Calculated properties

Calculations on the gas-phase dissociation MoO2Cl2(thf)⁻ (in loosely held pieces) → MoO2Cl(thf)⁻ (as loosely held pieces) + Cl (thf: tetrahydrofuran) with ωB97M-V//ωB97X-D3(BJ) (remark: not checked against measurements; a ground state's spin is unsure) yield a fragmentation energy at 0 K of 4.32 eV. Calculations on the gas-phase dissociation AsH2(hmds)⁺ → AsH(hmds)⁺ + H (hmds: bis(trimethylsilyl)amido) with ωB97M-V//ωB97X-D3(BJ) (remark: not checked against measurements) yield a fragmentation energy at 0 K of 1.68 eV. Calculations on the gas-phase dissociation HfF3(NMe2)⁺ → HfF3 + NMe2⁺ (rearranged) with ωB97M-V//ωB97X-D3(BJ) (remark: not checked against measurements; a structure keeps a stray imaginary mode) yield a fragmentation energy at 0 K of 1.35 eV. With ωB97M-V//ωB97X-D3(BJ), we obtain for the gas-phase dissociation AsMe2(NiPr2)⁺ → AsMe(NiPr2)⁺ + CH3 (remark: not checked against measurements; the ion is at best metastable) a fragmentation energy at 0 K of 1.59 eV. Calculations on the gas-phase dissociation Pt(CO)3(py)⁺ → Pt(CO)3⁺ + pyridine (py: pyridine) with ωB97M-V//ωB97X-D3(BJ) (remark: not checked against measurements) yield a fragmentation energy at 0 K of 1.69 eV. With ωB97M-V//ωB97X-D3(BJ), we obtain for the gas-phase dissociation PdCpH⁻ → PdH⁻ + Cp (remark: not checked against measurements) a fragmentation energy at 0 K of 2.48 eV. Calculations on the gas-phase dissociation Co(MeCp)(C4H6)⁻ (rearranged) → Co(MeCp)⁻ + 1,3-C4H6 (ligand: butadiene) with ωB97M-V//ωB97X-D3(BJ) (remark: not checked against measurements; the double hybrid and the other functionals disagree; a ground state's spin is unsure) yield a fragmentation energy at 0 K of 1.85 eV. With ωB97M-V//ωB97X-D3(BJ), we obtain for the gas-phase dissociation Ti(NCO)(NMe2)3⁻ → Ti(NCO)(NMe2)2 + NMe2⁻ (remark: not checked against measurements) a fragmentation energy at 0 K of 3.78 eV. With ωB97M-V//ωB97X-D3(BJ), we obtain for the gas-phase dissociation CoH(iPr-amd)⁺ → Co(iPr-amd)⁺ + H (iPr-amd: N,N'-diisopropylacetamidinato) (remark: not checked against measurements; a ground state's spin is unsure) a fragmentation energy at 0 K of 1.63 eV. Calculations on the gas-phase dissociation ScCl2(NiPr2)⁻ → ScCl(NiPr2)⁻ (rearranged) + Cl with ωB97M-V//ωB97X-D3(BJ) (remark: not checked against measurements) yield a fragmentation energy at 0 K of 5.59 eV. With ωB97M-V//ωB97X-D3(BJ), we obtain for the gas-phase dissociation Mg(OH)(hfac)⁻ → Mg(hfac)⁻ + OH (hfac: hexafluoroacetylacetonato) (remark: not checked against measurements; a ground state's spin is unsure) a fragmentation energy at 0 K of 5.09 eV. With ωB97M-V//ωB97X-D3(BJ), we obtain for the gas-phase dissociation NbCl5(py)⁺ → NbCl4(py)⁺ + Cl (py: pyridine) (remark: not checked against measurements) a fragmentation energy at 0 K of 0.63 eV. With ωB97M-V//ωB97X-D3(BJ), we obtain for the gas-phase dissociation Sb(OH)(OiPr)2⁻ → Sb(OiPr)2⁻ + OH (remark: not checked against measurements) a fragmentation energy at 0 K of 2.90 eV. With ωB97M-V//ωB97X-D3(BJ), we obtain for the gas-phase dissociation Mn(EtCp)(OH)⁺ → Mn(OH)⁺ + EtCp (remark: not checked against measurements) a fragmentation energy at 0 K of 3.21 eV. Calculations on the gas-phase dissociation TiCl4(NCMe)⁻ (in loosely held pieces) → TiCl3(NCMe)⁻ (rearranged) + Cl (NCMe: acetonitrile) with ωB97M-V//ωB97X-D3(BJ) (remark: not checked against measurements; unsure, as CCSD(T) disagrees; the ion may have a lower form) yield a fragmentation energy at 0 K of 3.87 eV. Calculations on the gas-phase dissociation YCl3(NMe3)⁻ → YCl2(NMe3) + Cl⁻ with ωB97M-V//ωB97X-D3(BJ) (remark: not checked against measurements) yield a fragmentation energy at 0 K of 2.47 eV. With ωB97M-V//ωB97X-D3(BJ), we obtain for the gas-phase dissociation SbMe2(OiPr)⁻ → SbMe(OiPr) + CH3⁻ (remark: not checked against measurements; the ion is at best metastable) a fragmentation energy at 0 K of 2.23 eV. Calculations on the gas-phase dissociation Cu(nacnac)(CNMe)⁺ → Cu(CNMe) + nacnac⁺ (rearranged) (CNMe: methyl isocyanide, nacnac: N,N'-dimethyl-2,4-pentanediiminato) with ωB97M-V//ωB97X-D3(BJ) (remark: not checked against measurements) yield a fragmentation energy at 0 K of 2.59 eV. Calculations on the gas-phase dissociation PtMe2(PMe3)⁺ → PtMe(PMe3)⁺ + CH3 with ωB97M-V//ωB97X-D3(BJ) (remark: not checked against measurements) yield a fragmentation energy at 0 K of 1.29 eV. With ωB97M-V//ωB97X-D3(BJ), we obtain for the gas-phase dissociation InMe2(SMe)⁺ → InMe2 + SMe⁺ (rearranged) (remark: not checked against measurements) a fragmentation energy at 0 K of 2.96 eV.